Calculated properties

formula  space group  system  theory  result
tetragonal W7Ta  #139  -  PET-MAD-S 1.6 (machine-learned potential)  bulk modulus B 221 GPa
HgGaSe2  I4/mcm  at 6 GPa  optB88-vdW  N(E) within ~0.2 eV of E_F 0.379 states/eV per atom
tetragonal Cr5Ta4Ti  #123  -  DFT-LDA  N(E) within ~0.2 eV of E_F 1.208 states/eV per atom
monoclinic Ag2Ba3Sb4  #12  -  HSE  V/N 33.5 Å³/atom